First-principles data

Crystal, Case, Theory, Remark, Mean length of the stretching bonds [Å]
"hydroxylated α-cristobalite SiO2(101) (single silanols, 4.9 OH/nm²)", "band of the Zn-O stretch of O bonded to Hf and Zn (mixed with the bend of OH bonded to Hf and Si; the lower in wavenumber of 2 such; one mode per cell) at the reacting site after the step Hf-O-H* + ZnEt2 → Hf-O-ZnEt* + C2H6 (earlier: HfCl4 binds at O-H and loses Cl as HCl, then H2O replaces the grafted group's Cl with OH, releasing HCl (three times)), 1.6 nm² per periodic cell", rev-vdW-DF2, the product may have lower forms, 1.853